At the HSE06 level, NaBiSeTe (R3m) shows a calculated Eg (direct) of 1.911 eV.

At the r²SCAN level, a sheet of Mg₂H₂O₃ (P-3m1, No. 164) (2 layers thick) shows a calculated Eg (direct) of 3.483 eV.

According to LDA, an ordered Ba₀.₅Sr₀.₅F₂(11-20) slab (R-3m, No. 166) (4.3-Å-thick slab) (remark: doubtful) has a calculated Eg (direct) of 6.739 eV.

At the PBEsol level, a Zn₂PI(11-20) slab (P3m1, No. 156) (6.0-Å-thick slab) shows a calculated Eg (direct) of 2.119 eV.

At the GLLB-SC level, In₂GaP₃ (I-4m2, No. 119) shows a calculated Eg (direct) of 1.685 eV.

According to PBE, a (110)-oriented surface of carbon (C) (Fd-3m, No. 227) (hydrogen-terminated film, 10.1 Å thick) has a calculated Eg (direct) of 2.068 eV. Experiment gives bulk C (diamond, Fd-3m) a smallest direct gap of 7.3 eV.

At the PBE level, a (010)-oriented surface of brookite (titanium(IV) oxide) (9.3-Å-thick slab) shows a calculated Eg (direct) of 2.607 eV. In experiments on bulk TiO2 (brookite, Pbca), the band gap is 3.2 eV.

According to r²SCAN, a CdAs(001) slab (Pbca, No. 61) (4.1-Å-thick slab) has a calculated Eg (direct) of 1.486 eV.